DFT results

formula & space group & method & computed difference between the minimum direct gap and the fundamental gap with the TASK functional [eV] \\
\hline
ordered Rb$_{0.5}$Na$_{0.5}$BeF$_{3}$ & No. 139 & TASK & 0.03 \\
MoAg$_{4}$O$_{4}$ & No. 216 & TASK & 0.09 \\
magnesium cyanamide (MgCN$_{2}$) & No. 166 & TASK & 1.13 \\
Mg$_{2}$Na$_{3}$SbO$_{6}$ & No. 12 & TASK & 0.19 \\